DFT results

r²SCAN ΔSCF on r²SCAN+rVV10 geometries predicts that a C atom (in a molecule with no bond to the surface; bonded to 2 H, N and C; C-N 1.46 Å, C-C 1.53 Å; one of 5 alike) of intact adsorbed Ta(NtBu)(NEt2)3 on β-Si3N4 (0001) with surface densities of 6.0 nm⁻² for NH2 and 6.0 nm⁻² for NH (0.67 nm⁻² coverage) (remark: its lab check passed, but had no case like this) has a BE(C 1s) relative to E_vac of the surface prior to adsorption (single-line experimental calibration) of 290.25 eV.

DD-r²SCAN gives a Ga vacancy defect next to a substitutional Ca impurity at the Ga site (VGa–CaGa) in monoclinic gallium sesquioxide (at Ga sites with 4 O neighbors (average 1.84 Å) and 6 O neighbors (average 2.00 Å), spin moment 2 μB in the 0 charge state and 1 μB in the -1 charge state) (remark: the same atoms are lower as another defect; such barriers missed their lab check, and real ones can be far lower) a ΔEb for e⁻ capture (Marcus), initial charge state 0 of 0.51 eV.

HISS gives a substitutional Ga impurity at the Sn site (GaSn) in tetragonal rutile tin(IV) oxide (total magnetic moment 1 μB for q = 0 and 0 μB for q = -1) (remark: such barriers missed their lab check, and real ones can be far lower) a ΔEb for electron capture, q = 0 (classical, from potential energy curves along the configuration coordinate) of 0.28 eV, a ΔEb for e⁻ capture (Marcus), initial charge state 0 of 0.28 eV, a classical barrier to hole trapping by the defect in charge state -1, from configuration-coordinate curves of 0.00 eV and a Marcus activation energy for hole capture by the defect in charge state -1 of 0.00 eV.

rev-vdW-DF2 predicts that solid Al2Mg(acac)4(OiPr)4 (molecular crystal, space group Ccce, 2 formula units per primitive cell) (remark: this method missed its lab check on differences between like compounds; this functional's sublimation energies depend on the pseudopotentials) has a static-lattice sublimation energy of 191.1 kJ/mol, a ΔH_sub(298 K) of 188.7 kJ/mol, an energy required to separate the crystal into isolated molecules frozen at their crystal geometry of 200.2 kJ/mol and a single-molecule energy change on optimisation in vacuo from the solid-state geometry of -9.1 kJ/mol.

HSE06 ΔSCF on r²SCAN+rVV10 geometries predicts that an N atom (bonded to 2 C and Si) of intact adsorbed SiMe2(NMe2)2 on bare monoclinic-phase HfO2 (001) substrate (0.95 nm⁻² coverage) (remark: not checked against measurements; the surface is metastable, as it has a lower form; a bond of the surface opens) has a N 1s core-level binding energy minus that of N bonded to 2 C and one Si in SiMe2(NMe2)2(g) of 0.45 eV.

r²SCAN+rVV10 gives the band of the rock of CH3 bonded to Mo and Si (the 2nd highest in wavenumber of 3 such; 2 modes per cell) at the reacting site before the step Cl* + SiMe3* → SiMe3Cl (earlier: SiMe3Cl dissociates at its bond to Cl) on pristine Mo(110) (1.1 nm² supercell) (remark: such values missed their lab check in r2SCAN+rVV10) an intensity-weighted mean harmonic frequency of 763 cm^-1 and a vibrational wavenumber in the harmonic approximation with hydrogen exchanged for deuterium of 617 cm^-1.

DD-RSH-CAM gives a substitutional Ni impurity at the Ti site (NiTi) in rhombohedral lead zirconate titanate 50/50 (R3m) (remark: this method missed its lab check) a highest stable defect charge state of 2 e and a lowest value of q among the stable charge states of -2 e.

r²SCAN+rVV10 gives the band of the scissor of CH2 bonded to C and Ir (mixed with the antisymmetric deformation of CH3 bonded to C; one mode per cell) at the reacting site before the step Et* + H* → C2H6 (earlier: C2H6 dissociates at a bond to H) on pristine Ir(111) (1.0 nm² supercell) (remark: not checked against measurements) an IIR per cell (E ⊥ surface) of 0.0 km/mol.

DFT-r2SCAN gives polar orthorhombic Hf0.5Zr0.5O2 (space group 29) with cation-site Er at 6.25% and compensating O vacancies on 1.56% of the O sublattice ((001) thin film, -2% epitaxial strain, one Hf15Zr15Er2O63 SQS supercell, lowest unconstrained path found for ferroelectric switching of 32 f.u.) (remark: not checked against measurements; the path passes a structure below both polar states) a transition-state energy for polarization switching, relative to the initial polar state of 28.5 meV per formula unit.

DFT-r2SCAN predicts that a Ga atom (bonded to 4 O; 2.85 Å from the defect) at an O vacancy with one H 4.2 Å away (charge -1; as H on metal; the missing O was bonded to 1 In and 2 Ga; the metals nearest to the vacant site are Zn at 1.7 Å, In at 1.8 Å, In at 2.3 Å, In at 2.4 Å and Ga at 3.5 Å) in amorphous multicomponent oxide with In, Ga and Zn cations in a mole ratio of 4:1:1 (remark: such values missed their lab check; a learned potential made the glass; metals trap two of the electrons, and in HSE06 such forms are almost never as stable as charge +1) has a nuclear quadrupole coupling constant C_Q of ⁷¹Ga of 18.8 MHz and a quadrupole asymmetry parameter η of 0.41.

DFT-r2SCAN gives an O atom (bonded to 3 Ga at 1.87 to 1.95 Å) in amorphous Ga-Zn-O with Ga:Zn = 5:1 (quenched structure 5, no defects) (remark: such values missed their lab check; a learned potential made the glass) an electric quadrupole coupling constant C_Q of the O-17 nucleus of 5.70 MHz and a quadrupole asymmetry parameter η of 0.11.

DD-PBE0 on HSE06 geometries predicts that a substitutional Mn impurity at the Ga site next to a substitutional Al impurity at the Ga site (MnGa–AlGa) in hexagonal gallium mononitride (charge -1, spin 5/2, about C1 symmetry, nucleus: Ga with 4 N at 1.91 to 1.96 Å, 3.18 Å from the atom with the most spin) (remark: the isotropic part lacks core polarization) has an A_iso(⁶⁹Ga) of 8.83 MHz and an axial hyperfine coupling constant b of ⁶⁹Ga (with A∥ = a + 2b) of 0.62 MHz.

DFT-r2SCAN gives a substitutional Co impurity at the Ti site (CoTi) in anatase titanium(IV) oxide (I41/amd) (spin state with total moment 3 μB for defect charge 0 and 4 μB for defect charge -1, metastable form of the defect at charge 0) (remark: the same atoms are lower as another defect; a lower electronic state was found; such values missed their lab check) a Franck–Condon shift dFC in charge state 0, from the geometry of charge state -1 of 0.90 eV, a Huang–Rhys factor in charge state 0, starting from the geometry of charge state -1 of 18, a ħω_eff, charge state q = 0, along the 0/-1 configuration coordinate of 41 meV, a Franck–Condon shift dFC in charge state -1, from the geometry of charge state 0 of 0.99 eV, a Huang–Rhys factor in charge state -1, starting from the geometry of charge state 0 of 28 and a ħω_eff, charge state q = -1, along the 0/-1 configuration coordinate of 29 meV.

harmonic transition-state theory on rev-vdW-DF2 gives the reaction SiI3OH* → SiI3* + OH* on Mo/Si-terminated tetragonal MoSi2(110) (remark: this method missed its lab check on barriers) a log10 k_fwd (s⁻¹) at 200 °C of -0.1, a log10 k_fwd (s⁻¹) at 300 °C of 2.1, a log10 k_fwd (s⁻¹) at 400 °C of 3.7, a log10(k_rev/s⁻¹) at 300 °C, per site at unit coverages of 2.6 and a reactive sticking coefficient at 300 °C (log10) of 0.0.

PBEsol on HSE06 geometries predicts that a substitutional Hf impurity at the Al site next to a substitutional Ca impurity at the Al site (HfAl–CaAl) in wurtzite aluminium nitride (P63mc) (charge +1, spin 1/2, about C1 symmetry, nucleus: Al with 4 N at 1.85 to 1.94 Å, 1.94 Å from the atom with the most spin) (remark: the isotropic part lacks core polarization) has a ²⁷Al Fermi contact coupling A_iso of -14.6 MHz and a ²⁷Al anisotropic hyperfine constant b (A∥ = a + 2b) of 0.61 MHz.

DFT-PBEsol gives W GB diffusion in fcc Rh (along the Σ7 (321)[-111] symmetric tilt GB) (remark: the same calculation in r2SCAN missed its lab check) a ΔE_sub of W relative to the most stable W state there of 0.00 eV and an E(W_Rh + V_Rh pair) − E(most stable W state there) of 1.10 eV.

r²SCAN-D4/SMD//B3LYP-D4 predicts that the aqueous oxidation of the Ge-Si bond of Ge(OSiH3)3-SiH3 (a cluster model of SiGe under its native oxide) by HO2⁻ (3 further explicit waters, etchant at 1 mol/L, multistep oxidation) (remark: this method missed its lab check; another path, with a much lower barrier, may be taken instead; ωB97M-V's barriers for Ge and SiGe are far above those from measured etch rates) has an overall free-energy barrier ΔG‡ (25 °C, largest climb from the reactants or any earlier minimum, even an off-pathway one) of 27.3 kJ/mol.

DFT-HSE06 predicts that C interstitial near the amorphous HfO2/amorphous InGaZn4O7 interface (4.3 Å into the amorphous HfO2 from interface 1, bonded to 3 O at charge +4, bonded to 1 Hf + 2 O at charge +2) (remark: one site in one model) has a total spin moment in charge state +2 of 0.00 μB, a d_min of the C atom (bond to O, q = +2) of 1.249 Å and an IAO charge of the C atom, charge state +2 of 0.20 e.

rev-vdW-DF2 predicts that CF2C(OH)CHC(CF3)OH* → CF3C(O)CHC(CF2)OH* + H*, Al/Cu-terminated η2-CuAl(001), axes b < c < a (remark: this method missed its lab check) has an ETS − EIS, with the adsorbed reactant as initial state of 0.68 eV and a transition-state level on the energy profile, with the gas-phase reactant as zero of -1.66 eV.

DFT-r2SCAN gives cubic niobium(III) nitride (Fm-3m) (under uniaxial compression along [110], all other stress components relaxed) (remark: in r2SCAN the structure is unstable, or nearly so, even before it's strained) a d(Nb–N) of the most stretched bond at compressive strain εc = 0% of 2.206 Å, a d(Nb–N) of the most stretched bond at compressive strain εc = 0.8% of 2.207 Å, a d(Nb–N) of the most stretched bond at compressive strain εc = 2% of 2.207 Å, a d(Nb–N) of the most stretched bond at compressive strain εc = 4% of 2.208 Å, a d(Nb–N) of the most stretched bond at compressive strain εc = 5% of 2.206 Å and a d(Nb–N) of the most stretched bond at compressive strain εc = 6% of 2.204 Å.

LAK on r²SCAN geometries predicts that cubic BN (F-43m) with Ge on 3.12% of the N sites (2.7×10²¹ cm⁻³) (periodic array of neutral dopants, at the undoped r2SCAN lattice, site symmetry 3m, no spin-orbit coupling) (remark: not checked against measurements; another form is close in energy, and other methods may prefer it; other states lie between the host-like edges) has a calculated dopant-induced band-gap change ΔEg between host-derived band edges of 0.412 eV.

DFT-HSE06 predicts that Sc on Zr's site next to a vacancy of O in monoclinic ZrO2 (P21/c) (charge 0, spin 1/2, on the O site with 3 Zr at a mean 2.09 Å, about C1 symmetry, nucleus: Zr with 6 O at 2.04 to 2.26 Å, with the most spin) (remark: not checked against measurements) has an e²qQ/h (⁹¹Zr) of -50.7 MHz and a η of 0.55.

PBEsol ΔSCF on r²SCAN+rVV10 geometries gives a Si atom (in C6H12NSi2; bonded to N and 3 C; one of 2 alike) of reacted SiMe3(NHSiMe3) (split into C6H12NSi2 (on Ti) and 7 × H (on Ti)) on bare Ti(0001) (coverage 0.84 per nm²) (remark: its lab check passed, but had no case like this; other products may be lower) a Si 2p3/2 BE (vs. EF, one-point calibration to experiment) of 100.60 eV.

HSE06 ΔSCF on r²SCAN+rVV10 geometries predicts that an O atom (in O3Ru; bonded to Ru, and to Si and Ge of the surface; one of 2 alike) of reacted RuO4 (split into ORu (on Ge and Si), 2 × O (on Ge and Si) and O (on Si)) on bare Si0.5Ge0.5(100), with buckled dimers (p(2×2)) (coverage 0.82 per nm²) (remark: not checked against measurements; one random arrangement of the alloy; other products may be lower) has an O 1s binding energy shift relative to O bonded to Ru in gas-phase RuO4 of -4.15 eV.